| crystal | symmetry | system | method | remark | result |
|---|---|---|---|---|---|
| Al2MgTeSe3(001) surface | P1 | outermost layer half a plane of Al, subsurface 2 Se, from the bulk band edges | DFT-HSE06 | - | CBM depth below vacuum 3.33 eV |
| beta-In2S3(001) surface | - | outermost layer 2 S, subsurface 2 In, 2 S and In | DFT-r2SCAN | - | surface relaxation Δz of the outer S atoms (relative to the slab center, outward positive) 0.16 Å |
| SnCaO3 | Pnma | F_O center, 4c (0.46, 0.25, 0.6) | DFT-HSE06 | - | transition level ε(+1/0) measured from the VBM 4.16 eV; transition level ε(+1/0) measured down from the CBM 0.02 eV |
| Ba2TeSe2 | I4/mmm | Sb on Se's site, in the growth that favours it most | r2SCAN+rVV10 with HSE06 band edges | further charges may be stable | ΔE_f(q = +3) with the Fermi energy at the VBM 1.72 eV; ΔE_f(q = +2) with the Fermi energy at the VBM 2.00 eV; ΔE_f(q = +1) with the Fermi energy at the VBM 2.19 eV; ΔE_f(q = 0) with the Fermi energy at the VBM 2.75 eV; ΔE_f(q = -1) with the Fermi energy at the VBM 3.68 eV |
| ordered Ba2Ge0.5Si0.5S4(010) surface | Pmc2_1 | outermost layer Ba, subsurface 2 S | r2SCAN+rVV10 | - | surface energy γ 0.38 J/m2 |
| Mo3Ge0.75Ga0.25 | Pm-3n | random alloy | DFT-r2SCAN | - | ΔH_mix -3.9 meV per atom; interaction parameter Ω -0.083 eV per shared site; density 9.94 g/cc; relative volume deviation from Vegard's law 0.0 % |
| Ta2PtSe2S4 | C2/m | - | r2SCAN+rVV10 | - | E_form -0.92 eV atom⁻¹ |
| RbPbIO6 | P6322 | (10-10) surface, ending in Pb (out of PbI) over 2 O, 2 O, I (out of PbI) and 2 O | DFT-r2SCAN | - | surface energy γ 0.86 J/m2 |
| PtBr | R-3m | - | DFT-HSE06 | - | calculated band gap of the monolayer 1.94 eV |
| Bi4Au3Y3 | I-43d | Au_Y center, in the growth environment that most promotes this defect | r2SCAN+rVV10 with HSE06 band edges | further charges may be stable | ΔE_f(q = 0) with the Fermi energy at the VBM 2.39 eV; ΔE_f(q = -1) with the Fermi energy at the VBM 2.40 eV; ΔE_f(q = -2) with the Fermi energy at the VBM 2.43 eV; ΔE_f(q = -3) with the Fermi energy at the VBM 4.07 eV |
| AgInTe1.8Se0.2 | I-42d | random solid solution | r2SCAN+rVV10 | - | ΔH_mix 3.2 meV per atom; interaction parameter Ω 0.071 eV per shared site; density 5.92 g/cc; relative volume deviation from Vegard's law -0.1 % |
| LaFe2AsN | Cmcm | (001) surface, ending in half a plane of LaAs over Fe | DFT-r2SCAN | - | surface energy γ 1.69 J/m2 |
| Hf2TeS6 | C2/m | v_Hf center | r2SCAN+rVV10 with HSE06 band edges | - | transition level ε(0/-4) measured from the VBM 1.11 eV; transition level ε(0/-4) measured down from the CBM 0.64 eV |
| AgK5O2S | P4/mmm | v_O center | r2SCAN+rVV10 with HSE06 band edges | further charges may be stable | transition level ε(+1/0) measured from the VBM 1.30 eV; transition level ε(+1/0) measured down from the CBM 1.63 eV |
| Ga4Ba3Si2(20-1) surface | C2/m | outermost layer Ba, subsurface Ga and, on the other side, outermost layer Ga, subsurface Si | DFT-r2SCAN | - | surface energy γ̄ (mean of top and bottom surfaces) 0.86 J/m2; half the trace of the mean surface stress tensor (tensile positive) 0.6 N/m |
| GaTeCl | Pnnm | Te vacancy | r2SCAN+rVV10 with HSE06 band edges | further charges may be stable | no-phonon line energy for electron trapping by the defect in charge state +2 1.97 eV; reorganisation energy λ for electron capture by a centre of charge +2 0.93 eV; average phonon energy for electron capture in charge state +2 12 meV; lower bound to the Huang-Rhys S factor for electron capture at a centre in charge state +2 80.9; classical nonradiative multiphonon (NMP) barrier for electron capture in charge state +2 0.29 eV; E_em (radiative e⁻ capture, initial charge +2) 1.04 eV |
| Ba2NCl | R-3m | (10-11) surface, ending in half a plane of Cl over Ba, from the bulk band edges | r2SCAN+rVV10 | - | CBM depth below vacuum 1.42 eV |
| SnHgAg2Te3S(010) surface | Cm | outermost layer Te, subsurface Ag | r2SCAN+rVV10 | - | surface energy γ 0.42 J/m2 |
| CoGeS(010) surface | P2_1/c | outermost layer GeS, subsurface Co, from the bulk band edges | DFT-HSE06 | - | VBM depth below vacuum 5.14 eV |
| RuInO4 | P2_1/c | O diffusion via vacancies, ion charge: -2, path: the easiest that leads in all three directions | r2SCAN on a learned potential's paths | - | migration energy for three-dimensional diffusion 1.78 eV |
| BaRu2P2 | I4/mmm | (001) surface, ending in half a plane of Ba over P | DFT-r2SCAN | - | surface relaxation Δz of the outer Ba atoms (relative to the slab center, outward positive) -0.35 Å |
| SnCdSb2(001) surface | I-42d | outermost layer CdSn, subsurface 2 Sb | r2SCAN+rVV10 | - | WF 4.38 eV |
| cubic Y2O3 | Ia-3 | v_O-v_Y pair | PBE0 | the host may rearrange around v_O–v_Y(+2) | transition level ε(+2/-1) measured from the VBM 1.75 eV |
| monoclinic ZrO2 | P21/c | Ti on Zr's site next to interstitial O | DFT-r2SCAN | - | E_b (Ti_Zr⁰ + O_i⁺² ⇌ (Ti_Zr-O_i)⁺², energy released on pairing) 0.40 eV; E_b (Ti_Zr⁰ + O_i⁺¹ ⇌ (Ti_Zr-O_i)⁺¹, energy released on pairing) 0.35 eV; E_b (Ti_Zr⁰ + O_i⁰ ⇌ (Ti_Zr-O_i)⁰, energy released on pairing) 0.03 eV; E_b (Ti_Zr⁰ + O_i⁻² ⇌ (Ti_Zr-O_i)⁻², energy released on pairing) 0.26 eV |
| Ruddlesden–Popper Sn2Ba3O7(112) surface | - | outermost layer Ba (out of BaO), subsurface O (out of BaO) and 2 O | DFT-r2SCAN | - | surface relaxation Δz of the outer Ba atoms (relative to the slab center, outward positive) -0.23 Å |
| PtPd2MgO6 | Cmmm | Pd_i center, in equilibrium with the host's decomposition products | r2SCAN with HSE06 band edges | further charges may be stable | ΔE_f(q = +1) with the Fermi energy at the VBM 4.48 eV |
| LiB13C2 | Imma | (011) surface, ending in Li over 2 B | DFT-r2SCAN | - | half the trace of the surface stress tensor (tensile positive) -0.6 N/m |
| Ta3LaO9 | Pnma | Pm_La center, in the growth environment that most promotes this defect | r2SCAN with HSE06 band edges | further charges may be stable | midgap formation energy 0.14 eV |
| Ta3N5 | Cmcm | interstitial Ta | r2SCAN with HSE06 band edges | further charges may be stable | zero-phonon transition energy for hole capture by the q = +4 defect 1.56 eV; lattice relaxation energy for hole capture by the +4 charge state 0.37 eV; peak emission energy E_em for hole capture at charge +4 (if radiative) 1.19 eV; full width at half maximum of the emission band at room temperature for hole capture at charge +4 0.40 eV |
| BiYO3 | R3c | Sn_Bi center | DFT-HSE06 | - | transition level ε(+1/-1) measured from the VBM 2.38 eV; transition level ε(+1/-1) measured down from the CBM 1.93 eV |
| ScGe | Cmcm | dilute B solute on Ge's site | DFT-r2SCAN | - | solution enthalpy at the solid solubility limit 1.44 eV; ΔV on adding the solute -11.5 Å³ per solute atom |
| Sc0.5Np0.5N | Fm-3m | random solid solution | DFT-r2SCAN | - | average Sc–N nearest-neighbor distance 2.32 Å; average Np–N nearest-neighbor distance 2.42 Å |